Computed values

With r2SCAN, we obtain for PdMg4Y in #51 a field gradient Vzz (Y) of 4.76 ×10²¹ V/m², a field gradient's asymmetry (Y) of 0.13, a field gradient Vzz (Pd) of -3.72 ×10²¹ V/m², a field gradient's asymmetry (Pd) of 0.70, a quadrupole coupling size (Pd) of 59.3 MHz and a highest NQR line (Pd) of 16.5 MHz.

With r2SCAN, we obtain for Sn3Rh4NiSr2 in #115 a largest spin moment within a sphere of 0.73 μB.

With r2SCAN, we obtain for K3Eu(PO4)2 in P21/m a shear modulus of 31.1 GPa, a Young's modulus of 78.9 GPa, a Poisson ratio of 0.27, a density of 3.84 g/cm³, a hydrostatic bulk modulus of 55.3 GPa and a universal anisotropy index of 0.40.

With r2SCAN+rVV10, we obtain for Tb2SrSe4 in #62 (remark: 4f levels left out) a gap slope with pressure of -65.3 meV/GPa, a calculated gap slope with log volume of 3.50 eV, a calculated least direct gap slope with log volume of 3.54 eV and a hydrostatic bulk modulus of 53.7 GPa.

With r2SCAN, we obtain for VRh4CuGa2 in P4/mmm an electrons per atom (filled shells, Ga 4s) of 1.2, a band centre from the Fermi level (filled shells, Ga 4s) of -7.66 eV, an electrons per atom (filled shells, Ga 4p) of 2.3 and a band centre from the Fermi level (filled shells, Ga 4p) of -4.21 eV.

Calculations on Sc6MnO12 in #148 with r2SCAN+U yield an electrons per atom (filled shells, Mn 3d) of 4.8, a band centre from the valence band top (filled shells, Mn 3d) of -3.37 eV, an electrons per atom (filled shells, Sc 3d) of 1.2, a band centre from the valence band top (filled shells, Sc 3d) of -2.52 eV, an electrons per atom (filled shells, O 2p) of 4.9 and a band centre from the valence band top (filled shells, O 2p) of -2.10 eV.

Calculations on SrP3N6H in #14 with r2SCAN yield a mean electron mass of 1.10 electron masses.

Calculations on FeCoCa2O6 in #2 with r2SCAN+U yield a states at the Fermi level of 0.039 per eV per atom.

With r2SCAN, we obtain for CaPtGe in P21/c an electrons per atom (filled shells, Pt 5d) of 9.2, a band centre from the Fermi level (filled shells, Pt 5d) of -3.75 eV, an electrons per atom (filled shells, Ge 4s) of 1.6, a band centre from the Fermi level (filled shells, Ge 4s) of -9.12 eV, an electrons per atom (filled shells, Ge 4p) of 3.3 and a band centre from the Fermi level (filled shells, Ge 4p) of -3.44 eV.

Calculations on Zr4Co2In3Ga2 in P2/m with r2SCAN yield a calculated band gap of 0.00 eV.

With r2SCAN+rVV10, we obtain for CsPuTe2 in R-3m a sizes of spin moments (with spin-orbit coupling, Pu) of 4.79 μB and a net spin moment (with spin-orbit coupling) of 4.86 μB per formula unit.

With r2SCAN+rVV10, we obtain for Ba3SnN in P63/mmc a colour CIELAB (L*) of 63, a colour CIELAB (a*) of 3, a colour CIELAB (b*) of 4 and a colour CIELAB (C*) of 5.

Calculations on La4SeS5 in Immm with r2SCAN+rVV10 yield a mean Bader basin volume (La) of 21.8 Å³, a mean Bader basin volume (Se) of 33.6 Å³ and a mean Bader basin volume (S) of 33.3 Å³.

With r2SCAN, we obtain for Bi2AuPd in #164 a nearest neighbours (Pd–Au) of 2.82 Å and a nearest neighbours (Pd–Bi) of 2.87 Å.

With r2SCAN, we obtain for Ag2CuPt3 in #164 a mean Bader charge (Pt) of -0.27 e, a mean Bader charge (Cu) of 0.38 e and a mean Bader charge (Ag) of 0.22 e.

Calculations on AuCuRh2Sc4 in #166 with r2SCAN yield a calculated band gap of 0.00 eV.

With r2SCAN, we obtain for In3CrLa3Ge2 in #189 a plasma frequency of 2.04 eV, a rms Fermi velocity of 3.51 ×10⁵ m/s, a resistivity times mean free path of 44.0 ×10⁻¹⁶ Ω m², a lowest plasma frequency of 1.77 eV, a highest plasma frequency of 2.48 eV and a resistivity times mean free path along best axis of 30.0 ×10⁻¹⁶ Ω m².

With r2SCAN, we obtain for Sn2Au5Sr in #71 an absorption of a small sphere in water (400 to 700 nm) of 22 μm²/μm³ and an absorption of a small sphere in water (700 to 1350 nm) of 5.3 μm²/μm³.

With r2SCAN, we obtain for Al8Cu4Gd in #139 a largest spin moment within a sphere of 7.14 μB.

With r2SCAN+rVV10, we obtain for Pu3URb3S8 in #166 an electron density of states mass of 7.3 m_e, an effective density of conduction states at 300 K of 5e+20 per cm³, a distance to the next conduction band of its spin of 0.00 eV, a distance to the conduction bottom of the other spin of 1.05 eV, a hole mass of 3.4 m_e and a hole density of states mass of 2.9 m_e.

Calculations on C13H10FNO4S in #7 with r2SCAN+rVV10 yield a hole mass (along a) of 1.7 m_e, a hole mass (along b) of 10 m_e and a hole mass (along c) of 22 m_e.

Calculations on BiPd8Ca3 in #160 with r2SCAN yield a plasma frequency of 2.91 eV, a rms Fermi velocity of 3.20 ×10⁵ m/s, a resistivity times mean free path of 19.6 ×10⁻¹⁶ Ω m², a lowest plasma frequency of 2.52 eV, a highest plasma frequency of 3.09 eV and a resistivity times mean free path along best axis of 17.4 ×10⁻¹⁶ Ω m².

With r2SCAN shifted to the HSE06 gap, we obtain for Li2La3CmSb2O12 in #1 an onset of direct absorption at 1 per μm of 6.17 eV, a calculated onset above band gap of 0.50 eV, an onset of direct absorption at 10 per μm of 6.49 eV, a direct absorption at 589 nm of 0.00 per μm and an efficiency of an ideal solar cell 0.5 μm thick by direct absorption of 0.0 %.

Calculations on Zr3Hf5 in #25 with r2SCAN yield a states at Fermi level with spin-orbit coupling of 0.70 per eV per atom and a cohesive energy with spin-orbit coupling of 5.85 eV/atom.

Calculations on Ni3Cu2Ge2 in R-3m with r2SCAN yield a plasma frequency of 5.53 eV, a rms Fermi velocity of 5.65 ×10⁵ m/s, a resistivity times mean free path of 9.79 ×10⁻¹⁶ Ω m², a lowest plasma frequency of 4.00 eV, a highest plasma frequency of 6.15 eV and a resistivity times mean free path along best axis of 8.38 ×10⁻¹⁶ Ω m².

With r2SCAN+U, we obtain for lead nickel tungstate (Pb2NiWO6) in #225 a mean spins with what they induce (Ni) of 2 μB.

Calculations on SrGe2O5 in P-1 with GW (G0W0 from r2SCAN) yield a calculated band gap of 5.15 eV.

With r2SCAN+rVV10, we obtain for cadmium telluromolybdate (CdMoTeO6) in #113 an elastic constant (C11) of 124 GPa, an elastic constant (C12) of 88.6 GPa, an elastic constant (C13) of 31.4 GPa, an elastic constant (C33) of 90.1 GPa, an elastic constant (C44) of 19.0 GPa and an elastic constant (C66) of 44.6 GPa.

With r2SCAN, we obtain for UBa2O2N2 in #139 a distance to the next valence band of 1.33 eV.

With r2SCAN, we obtain for Sc3CuSi3 in C2/m a mean Bader charge (Sc) of 1.50 e, a mean Bader charge (Cu) of -0.63 e and a mean Bader charge (Si) of -1.28 e.

With r2SCAN, we obtain for CoMn2 in #12 a field gradient Vzz (Co) of 0.87 ×10²¹ V/m², a field gradient's asymmetry (Co) of 0.25, a quadrupole coupling size (Co) of 8.85 MHz and a highest NQR line (Co) of 1.88 MHz.

With r2SCAN, we obtain for CuPt2Si4 in #166 a calculated band gap with spin-orbit coupling of 0.00 eV.